Calculated properties

CuKN2Te (space group P-4m2) by GGA-PBE (remark: doubtful) => electronic density of states near the Fermi level (within about 0.2 eV) 0.408 states/eV per atom
β-Sn3N4 (space group P63/m) by DFT-LDA => C33 293.6 GPa, C44 41.39 GPa
cubic Laves phase Al2Lu by GGA-PBEsol => atomic volume 18.9 Å³ per atom
BaCaO4Ru (space group I4mm) by GGA-PBEsol => atomic volume 13.6 Å³ per atom
cadmium(II) sulfate (space group I-4) by GGA-PBEsol (remark: doubtful) => hole conductivity effective mass (directional harmonic mean) 3.748 m₀
C4NbTa2W (space group P-6m2), -1% equibiaxial strain in (0001) by GGA-PBEsol => atomic volume 10.9 Å³ per atom
Br3PbTl (space group Pm-3m) by SevenNet-l3i5 (machine-learned potential) => bulk modulus 19 GPa
Se4VW, isolated sheet, cell parameters taken from MoWSe4 by GGA-PBE (remark: doubtful) => work function Φ 5.34 eV